Computed values

orthorhombic FIrS in Pmmn by r2SCAN+rVV10 → average volume per atom 15.1 A^3/atom
triclinic Cs31Ti8O31 (cesium titanium oxide) in P1 by r2SCAN+U (remark: the magnetic order is undecided) → maximum magnetic moment on an individual atom 0.26 μB, saturation magnetic polarisation Js 0.01 T
CsBaSi2NH6F22 in P1 by DFT (r2SCAN) → E_f -2.33 eV per atom
tetragonal Ni-Pd compound Ni2Pd3 in I4/mmm by DFT (r2SCAN) → computed band gap 0.00 eV
orthorhombic Cs2CeF6 (cesium cerium fluoride) in Cmcm by r2SCAN+rVV10 → E_f -3.68 eV per atom
monoclinic Cd5F5H6O7Tl in Pm by GW (G₀W₀@HSE06) → computed band gap 3.81 eV
Cu3Pd(P2O7)2 in P1 by hybrid DFT (HSE06) → computed band gap 2.99 eV
rhombohedral Fe3AlC (iron aluminum carbide) in R-3m, (11-20)-oriented surface by DFT (r2SCAN) → surface formation energy 2.28 J/m^2
tetragonal BiFeO3 (bismuth ferrite) in P4mm by PBEsol+DMFT at 600 K, paramagnetic → largest instantaneous local magnetic moment along one axis from DMFT 4.70 μB, largest long-lived local moment along one axis in paramagnetic DMFT 4.67 μB, paramagnetic DFT+DMFT gap 2.0 eV
Cs4CuAu3Ge4S16 in Cmmm by DFT (r2SCAN) → magnetization M 0.00 μB per atom
monoclinic Au2VSb (gold vanadium antimonide) in C2/m by r2SCAN+rVV10 → density 12.20 g/cc, energy relative to competing phases 126 meV atom⁻¹, atomisation energy per atom 3.86 eV per atom, density of states at the Fermi energy 0.45 per eV per atom
trigonal La-Ru compound La3Ru7 in P321 by DFT (r2SCAN) → E_f -0.08 eV per atom
orthorhombic ScNi2B (scandium nickel boride) in Pnma by DFT (r2SCAN) → magnetization M 0.00 μB per atom
C14 Co3Mo2Si, double counting: fixed, bands: r2scan, kelvin: 600 by r2SCAN+DMFT at 600 K with a fixed double counting → magnetic-ion PDOS normalized to the total DOS at the poorer DMFT gap edge (0 when the gap is absent or determined by a wide band) 0.00 %
γs-lithium iron silicate by r2SCAN+U → shear modulus 46 GPa, Young's modulus 119 GPa
monoclinic AcS2 (actinium sulfide) in P21/c by G₀W₀@r2SCAN → minimum direct gap from r²SCAN-based G₀W₀ 2.66 eV, offset of the smallest direct gap above the band gap in G0W0 starting from r2SCAN 0.60 eV